- Si-OH/Ge-H-terminated Si0.5Ge0.5(100), every dimer having OH on its Si and H on its Ge, on alternate sides of the row, reaction O-H* + MoOCl4 → O-MoOCl3* + HCl, surface cell area 1.22 nm², p = 10 Pa: transition-state theory on optB88-vdW//r2SCAN+rVV10 (remark: r2SCAN+rVV10 missed its lab check on sticking probabilities; an electron probably moves on adsorption; one random arrangement of the alloy) kB T² d ln k/dT for the reaction from the adsorbed state at 250 °C 0.73 eV, decadic logarithm of the rate coefficient in s⁻¹ for reaction out of the adsorbed state at 250 °C 4.9
- OH-terminated amorphous HfO2 (6.7 OH nm⁻²), reaction [C6H6N]* + HfCp(OMe)3 → OMe* + [C6H6N]Hf(C5H5)(OMe)2 (HfCp(OMe)3 = (cyclopentadienyl)trimethoxohafnium) at a full inhibitor layer of aniline (bound by aniline + OH* → C6H6N* + H2O; 4.2 per nm²), cell footprint 1.19 nm²: rev-vdW-DF2//r2SCAN+rVV10 (remark: not checked against measurements; one patch of a glass that a learned potential made) ΔE‡ relative to the separated reactants 1.19 eV, Ea from the adsorbed state 1.78 eV, ΔE_rxn (separated reactants → adsorbed products) -0.71 eV, overall reaction energy, separated reactants to separated products -0.06 eV